* hydroxylated m-HfO2(-111) with 2.3 terminal OH, 2.3 bridging OH and 2.3 H2O per nm², C atom (bonded to H, O and 2 C) of intact adsorbed iPrOH, coverage 0.76 per nm²: r²SCAN ΔSCF on r²SCAN+rVV10 geometries (remark: not checked against measurements) C 1s CLS vs. gaseous iPrOH (C bonded to H, O and 2 C) -0.37 eV, initial-state part of the C 1s shift (relative to C bonded to H, O and 2 C in gaseous iPrOH) 0.88 eV, final-state (screening) part of the C 1s shift (relative to C bonded to H, O and 2 C in gaseous iPrOH) -1.25 eV
* α-quartz SiO2(0001) with Si–O–Si bridges closing the surface and no hydroxyls, C atom (bonded to 3 H and Al; one of 2 alike) of intact adsorbed AlMe2(OiPr), coverage 0.70 per nm²: HSE06 ΔSCF on r²SCAN+rVV10 geometries (remark: not checked against measurements) ΔEB(C 1s) relative to gaseous Me2AlOiPr (reference C bound to 3 H and Al) -0.56 eV
* clean Ru(0001) surface, C atom (in C2H6N; bonded to 3 H and N; one of 2 alike) of the adsorbed product of the step Hf(NMe2)4 → Hf(NMe2)3* + NMe2*, coverage 0.99 per nm²: r²SCAN ΔSCF on r²SCAN+rVV10 geometries (remark: not checked against measurements; the product may have lower forms) core-level C 1s binding-energy shift (relative to C bonded to 3 H and N in gaseous Hf(NMe2)4, a mean over 8 such atoms, after adding the adsorbate-free surface's work function) -0.59 eV, initial-state part of the C 1s shift (relative to C bonded to 3 H and N in gaseous Hf(NMe2)4, a mean over 8 such atoms, after adding the adsorbate-free surface's work function) 1.89 eV, final-state (screening) part of the C 1s shift (relative to C bonded to 3 H and N in gaseous Hf(NMe2)4, a mean over 8 such atoms, after adding the adsorbate-free surface's work function) -2.48 eV
* hydroxylated α-Al2O3 (0001) facet with bridge-bonded OH at a surface concentration of 15.3/nm², C atom (in C10H14IrO4; bonded to H and 2 C; C-C 1.40 Å) of the adsorbed product of the step O-H* + Ir(acac)3 → O-Ir(acac)2* + Hacac, coverage 0.73 per nm²: HSE06 ΔSCF on r²SCAN+rVV10 geometries (remark: not checked against measurements; the product may have lower forms) core-level C 1s binding-energy shift (relative to C bonded to H and 2 C in gaseous Ir(acac)3) -0.70 eV
* clean Rh(111) surface, C atom (bonded to 3 C and Ru) of intact adsorbed Ru(EtCp)2, coverage 1.01 per nm²: PBEsol ΔSCF on r²SCAN+rVV10 geometries (remark: not checked against measurements; partly dissociated, with a bond stretched by over 18%; a charge-transfer final state, so the main line may lie higher) core-level C 1s binding-energy shift (relative to C bonded to 3 C and Ru in gaseous Ru(EtCp)2, after adding the adsorbate-free surface's work function) -0.05 eV
* 4H-SiC, pair made of a substitutional magnesium impurity at the silicon site and a vacant carbon site, 4H polytype, charge -2, on the C site with 4 Si at 1.88 to 1.90 Å and the Si site with 4 C at 1.88 to 1.89 Å, atom: C with 3 Si at 1.81 to 1.82 Å and 1 Mg at 2.10 Å, 2.1 Å from the defect: r²SCAN ΔSCF (remark: such values missed their lab check) C 1s BE shift referenced to the same crystallographic site in the pristine host -1.95 eV, C 1s core-level shift with respect to the site-averaged pristine bulk value -1.98 eV, initial-state C 1s binding-energy shift with respect to the corresponding site in the pristine crystal -1.90 eV, final-state term of the C 1s CLS (referenced to the equivalent site in the defect-free bulk) -0.05 eV
* bare AlN(10-10), C atom (bonded to 3 H and C; 2.5 Å above the adsorbate-free surface's top heavy atom) of intact adsorbed AlEt3, coverage 1.08 per nm²: r²SCAN ΔSCF on r²SCAN+rVV10 geometries (remark: not checked against measurements; partly dissociated, with a bond stretched by over 18%; at best metastable, as a reacted form is lower) C 1s core-level shift with respect to C bound to 3 H and one C in gas-phase triethylaluminum -0.56 eV, initial-state C 1s CLS vs. C bonded to 3 H and C in gas-phase AlEt3 0.92 eV, final-state relaxation contribution to the C 1s core-level binding-energy shift vs. gaseous AlEt3 (C bonded to 3 H and C) -1.48 eV
* bare GaN(10-10), C atom (bonded to 3 H and N; one of 8 alike) of intact adsorbed Sn(NMe2)4, coverage 1.01 per nm²: r²SCAN ΔSCF on r²SCAN+rVV10 geometries (remark: not checked against measurements) ΔBE(C 1s) relative to C bound to 3 H and N in TDMASn vapor -0.11 eV, C 1s core-level shift in the initial-state approximation, referenced to C bonded to 3 H and N in gaseous tetrakis(dimethylamino)tin 0.93 eV, final-state (screening) part of the C 1s shift relative to C bonded to 3 H and N in gaseous Sn(NMe2)4 -1.04 eV